Computed values

When the reaction Ru(tmm)(CO)3 → Ru(tmm)(CO)2* + CO (Ru(tmm)(CO)3 = tricarbonyl(trimethylenemethane)ruthenium) on methylated amorphous SiO<sub>2</sub> with 2.8 Si-CH<sub>3</sub>/nm² and 1.4 OH/nm² (model of SiOCH) (surface cell area 1.45 nm², p = 10 Pa) is calculated with transition-state theory on ωB97M-V//r2SCAN+rVV10 (remark: r2SCAN+rVV10 missed its lab check on sticking probabilities; one patch of a glass that a learned potential made; the slab may have a lower form; with estimated vibrations), the log10 of the site-normalized net reaction rate in s⁻¹ at 150 °C, with competing channels neglected is -14.6, the log10 of the site-normalized net reaction rate in s⁻¹ at 250 °C, with competing channels neglected is -11.9, the log10 of the site-normalized net reaction rate in s⁻¹ at 350 °C, with competing channels neglected is -10.1 and the log10 of the site-normalized net reaction rate in s⁻¹ at 450 °C, with competing channels neglected is -8.7.